DFT results

compound  space group  case  functional  remark  substitution energy E_sub [eV]
Hf3Rh2Al3  P-62m, hexagonal  Ge incorporated on the Al sublattice, sublattice concentration 1/9  optB88-vdW  doubtful: it includes the strain energy of another functional's geometry  0.00
Tl2Hg3Se4  C2/c  S substituting for Se (site 1 of 2), 1 in 16  PBEsol  -  0.04
HgGa4Sb4Te  R3m  Sn substituting for Sb (site 3 of 4), 1 in 16  SevenNet-l3i5 (machine-learned potential)  -  0.16
theta-Al2O3  C2/m  Ge substituting for Al (4-fold site), 1 in 24  r²SCAN  -  6.28
Cs2KNiF6  Fm-3m  Rb substituting for Cs, 1 in 8  r2SCAN+rVV10  -  1.30
Ti2NbSi2  P4/mbm  Mn substituting for Ti, 1 in 12  HSE06  doubtful: it includes the strain energy of another functional's geometry  2.05
Nb2C  Pnma  Pb substituting for Nb (site 2 of 2), 1 in 16  r2SCAN+SOC  -  4.33
3R-copper indium oxide  -  Mn incorporated on the Cu sublattice, sublattice concentration 1/7  r²SCAN  -  -0.62
B2 IrAl  Pm-3m, cubic  Ti incorporated on the Al sublattice, sublattice concentration 1/16  HSE06  -  0.32
HgIn4P4S  R3m, rhombohedral  Cd incorporated on the In sublattice (site 2 of 4), sublattice concentration 1/16  r²SCAN  -  1.24
niobium diarsenide  C2/m, monoclinic  Bi incorporated on the As sublattice (8-fold site), sublattice concentration 1/24  PET-OMAD-S (machine-learned potential)  -  1.42
Ti5Al11  P4mm, tetragonal  Pb incorporated on the Al sublattice (site 7 of 7), sublattice concentration 1/22  PET-OMAD-S (machine-learned potential)  -  1.58
Cs4HClBr2  P2/m, monoclinic  I incorporated on the Br sublattice (site 2 of 2), sublattice concentration 1/8  r²SCAN  -  0.47
CaC6  P63/mmc, hexagonal  La incorporated on the Ca sublattice, sublattice concentration 1/8  optB86b-vdW  doubtful: it includes the strain energy of another functional's geometry  -0.40
In5GaP5Sb  Pmm2  Si substituting for P (site 3 of 5), 1 in 20  r²SCAN  -  1.69
ScSbSe2Te  P1, triclinic  Cl incorporated on the Te sublattice (next to 2 Sb and 1 Sc), sublattice concentration 1/6  LDA  doubtful: it includes the strain energy of another functional's geometry  -0.51
bcc chromium metal  -  substitutional Sb, sublattice concentration 1/32  AM05  -  1.11
Ti4NbAl5  Cm, monoclinic  Si incorporated on the Al sublattice (next to 6 Al, 2 Nb and 4 Ti), sublattice concentration 1/15  PET-MAD-S 1.6 (machine-learned potential)  -  0.09
Ta2NbVN4  Pmm2, orthorhombic  O incorporated on the N sublattice (next to 1 Nb, 3 Ta and 2 V), sublattice concentration 1/16  HSE06  -  -0.87
TiTa5Al2C4  P3m1  Ga substituting for Al (next to 6 Al and 6 Ta), 1 in 8  r2SCAN+rVV10  -  0.07
MgCu2SbS4  I-42m, tetragonal  Au incorporated on the Cu sublattice, sublattice concentration 1/8  OFR2  doubtful: it includes the strain energy of another functional's geometry  0.70
V7Pt  Im-3m, cubic  Ni incorporated on the Pt sublattice, sublattice concentration 1/4  HSE06  -  2.08
Sc6Al2CO  Fm-3m, cubic  Si incorporated on the Al sublattice, sublattice concentration 1/8  PBEsol  -  -0.42
Zr2ZnAl  I4/mmm  Pb substituting for Al, 1 in 8  r²SCAN  -  0.52
chalcopyrite zinc tin antimonide  -  Cd incorporated on the Zn sublattice, sublattice concentration 1/8  MACE-MPA-0 (machine-learned potential)  -  0.17
rock-salt scandium monosulfide  Fm-3m, cubic  Y incorporated on the Sc sublattice, sublattice concentration 1/27  SG4  doubtful: it includes the strain energy of another functional's geometry  -0.11
Au7Ag5  C2/m, monoclinic  In incorporated on the Ag sublattice (next to 5 Ag and 7 Au), sublattice concentration 1/15  LDA  doubtful: it includes the strain energy of another functional's geometry  -0.51
Ti6PdIn  Pm-3, cubic  Au incorporated on the Pd sublattice, sublattice concentration 1/4  r²SCAN  -  -0.28
TaPt9Ga2  P4/mmm, tetragonal  Pb incorporated on the Ga sublattice, sublattice concentration 1/8  SevenNet-l3i5 (machine-learned potential)  -  1.32
YTa2N4  Cmcm, orthorhombic  As incorporated on the N sublattice (next to 3 Ta and 2 Y), sublattice concentration 1/24  LDA  doubtful: it includes the strain energy of another functional's geometry  5.83
Ti3Ag  P4/nmm  Li substituting for Ag, 1 in 8  HSE06  -  -0.02
silver copper sulfide  Cmcm, orthorhombic  Se incorporated on the S sublattice, sublattice concentration 1/8  HSE06  doubtful: it includes the strain energy of another functional's geometry  0.11